[HSE] MoW5 (space group P4/mmm, no. 123): density of states within about 0.4 eV of the Fermi level = 0.344 states/eV per atom
[SOGGA] CaPdGe (space group P21/c): density of states within about 0.4 eV of the Fermi level = 0.400 states/eV per atom
[r²SCAN+SOC] RhHfAs (space group Pnma, no. 62), substitutional phosphorus impurity at the arsenic site, sublattice concentration 1/8 (remark: doubtful): density of states within about 0.4 eV of the Fermi level = 0.218 states/eV per atom
[GGA-PBEsol] W2Nb2Ti3N7 (space group P3m1, no. 156), substitutional tantalum impurity at the niobium site (site 1 of 2), 16.7% Ta doping: density of states within about 0.4 eV of the Fermi level = 0.368 states/eV per atom
[HSEsol] ZrWCoSi2 (space group I-4m2), neutral Si-on-W antisite, 25-atom cell: density of states within about 0.4 eV of the Fermi level = 0.353 states/eV per atom, spin polarisation near the Fermi level = -8.18 %, net spin moment of the cell = 10.83 μB, largest spin moment on one atom = 2.231 μB
[GGA-PBEsol] Ta4NbTe4 (space group I4/m): density of states within about 0.4 eV of the Fermi level = 0.593 states/eV per atom, shear modulus (Hill average) = 40.84 GPa, Young's modulus (Hill average) = 108.0 GPa, elastic constant C11 = 145.8 GPa, elastic constant C12 = 99.32 GPa, elastic constant C13 = 81.23 GPa
[DFT-LDA] PtTe (space group R-3m, no. 166), substitutional magnesium impurity at the platinum site, 12.5% Mg doping: density of states within about 0.4 eV of the Fermi level = 0.508 states/eV per atom
[r²SCAN+SOC] PtRh2LaB (space group P4/mmm, no. 123), neutral boron vacancy, simulation box of 30 atoms: density of states within about 0.4 eV of the Fermi level = 0.515 states/eV per atom
[GGA-PBEsol] InAg2La5 (space group I4/mcm, no. 140), neutral antisite silver on the lanthanum sublattice (14-fold site), simulation box of 32 atoms: density of states within about 0.4 eV of the Fermi level = 1.242 states/eV per atom
[HSE] SnZr3 (space group Pm-3m, no. 221), substitutional arsenic impurity at the tin site, sublattice concentration 1/8: density of states within about 0.4 eV of the Fermi level = 0.845 states/eV per atom
[r²SCAN+D3(BJ)-ATM] PtIr3Zr2Si4 (space group P-4m2, no. 115): density of states within about 0.4 eV of the Fermi level = 0.350 states/eV per atom
[DFT-LDA] GaCuPdIr (space group F-43m, no. 216), substitutional lithium impurity at the gallium site, sublattice concentration 1/8: density of states within about 0.4 eV of the Fermi level = 0.569 states/eV per atom
[GGA-PBEsol] Al8Mn4Ca (space group Immm, no. 71), neutral aluminum vacancy (14-fold site), simulation box of 26 atoms (remark: doubtful: it relaxed to a cell whose proportions differ from the given one's by over 8%): density of states within about 0.4 eV of the Fermi level = 0.803 states/eV per atom, spin polarisation near the Fermi level = 0.12 %, net spin moment of the cell = 0.216 μB, largest spin moment on one atom = 1.520 μB
[GGA-PBEsol] MoW2N3 (space group P-6m2, no. 187), neutral molybdenum vacancy, simulation box of 24 atoms: density of states within about 0.4 eV of the Fermi level = 0.460 states/eV per atom
[TM] AgCoRuNb (space group Pmmm, no. 47): density of states within about 0.4 eV of the Fermi level = 0.602 states/eV per atom, spin polarisation near the Fermi level = -36.88 %, largest spin moment on one atom = 1.126 μB
[r²SCAN] LaPdCuZn (space group R3m), neutral Cu vacancy, 32-atom cell: density of states within about 0.4 eV of the Fermi level = 0.591 states/eV per atom